formula & symmetry & functional & result \\
\hline
ZrCo4Si2 & P42/mnm & DFT-r2SCAN & electrons per atom (filled shells, Zr 4d) 3.2; band centre from the Fermi level (filled shells, Zr 4d) -2.70 eV; electrons per atom (filled shells, Co 3d) 7.8; band centre from the Fermi level (filled shells, Co 3d) -2.60 eV; electrons per atom (filled shells, Si 3p) 3.2; band centre from the Fermi level (filled shells, Si 3p) -4.07 eV \\
K$_4$Au$_2$SbP & Amm2, orthorhombic & r2SCAN+rVV10 & electrons per atom (filled shells, K 3p) 6.0; band centre from the valence band top (filled shells, K 3p) -14.77 eV; electrons per atom (filled shells, Au 5d) 9.7; band centre from the valence band top (filled shells, Au 5d) -3.88 eV; electrons per atom (filled shells, Sb 5s) 1.7; band centre from the valence band top (filled shells, Sb 5s) -8.55 eV \\